Calculated properties

Task: estimate the DLPNO-CCSD(T)/CBS//B3LYP-D4 plus ωB97M-V/SMD solvation with no outer waters and a literature proton hydration energy result for the aqueous-phase deprotonation step [Si(C3H2O4)(C3H3O4)(OH)(H2O)2] → [Si(C3H2O4)2(OH)(H2O)]⁻ + H2O + H⁺ (ligand, in any protonation state: malonate) (remark: the same calculation in ωB97M-V/SMD missed its lab check; the method's mean absolute error on like measurements is 4.4 log units).
Answer: pKa (25 °C) -6.9

Q: What does ωB97M-V/SMD//B3LYP-D4 with 12 explicit outer waters give for the proton dissociation step [Al(NH2OH)(H2O)5]^3+ <=> [Al(NH2OH)(OH)(H2O)4]^2+ + H^+ in water (ligand, in any protonation state: hydroxylamine) (remark: this method missed its lab check; the method's mean absolute error on like measurements is 1.6 log units)?
A: The pKa (25 °C) is 5.8 and the standard molar Gibbs energy of reaction at 25 °C is 33.1 kJ mol⁻¹.